Calculated properties

compound  space group  case  functional  DOS within ~0.2 eV of E<sub>F</sub> [states/eV per atom]
Ru<sub>2</sub>BaP<sub>2</sub> (101)  No. 139  11.4 Å film  PBEsol  0.546